Computed values

We ran r2SCAN meta-GGA on cubic FeGe and found that its chroma C* is 1, its CIE L* is 76, its a* is 1, its b* is 1, its lowest plasma energy E$_{p}$ over electric-field directions is 1.44 eV and its principal plasma energy ratio ħω_p,mid/ħω_p,max is 0.99.

When L21 Ru$_{2}$CrSn is calculated with r2SCAN meta-GGA, the chroma C* is 1, the CIE L* is 81, the a* is 0.00, the b* is 1, the integrated solar absorptance A$_{sol}$ of an optically flat surface is 42 % and the visible light transmittance of a film 10 nm thick is 12 %.